Simulation summary

* TlSmTe₂ (No. 166): r²SCAN+rVV10 shifted to the HSE06 gap refractive index at long wavelengths 2.99, electronic permittivity 8.96, refractive index at 589 nm 3.50, birefringence at long wavelengths 0.038, birefringence at 589 nm 0.033, onset of direct absorption at 1 per μm 2.28 eV
* ScZnInGa (No. 47): r2SCAN field gradient Vzz (Ga) 7.47 ×10²¹ V/m², field gradient's asymmetry (Ga) 0.08, quadrupole coupling size (Ga) 30.9 MHz, highest NQR line (Ga) 15.5 MHz
* YRhBC (No. 129): r2SCAN interband ε2 (0.5 eV) 26, interband ε2 (0.75 eV) 24, interband ε2 (1 eV) 23, interband ε2 (1.25 eV) 21, interband ε2 (1.5 eV) 17, interband ε2 (2 eV) 12
* C₁₈H₆Br₂Cl₆N (No. 2): r²SCAN+rVV10 computed band gap 1.31 eV
* Ba2OClF (P3m1): r²SCAN+rVV10 nearest neighbours (Ba–O) 2.44 Å, nearest neighbours (Ba–F) 2.56 Å, nearest neighbours (Ba–Cl) 3.25 Å
* Cs₂PbNb₆Br₁₈ (No. 148): r²SCAN+rVV10 mean Bader basin volume (Cs) 36.5 Å³, mean Bader basin volume (Pb) 25.1 Å³, mean Bader basin volume (Nb) 14.8 Å³, mean Bader basin volume (Br) 32.8 Å³
* Co₃NbO₈ (No. 1): r²SCAN+U energy above hull 164 meV/atom, density 5.29 g/cm³
* ScOsGe2 (Pbam): r2SCAN states at the Fermi level 0.36 per eV per atom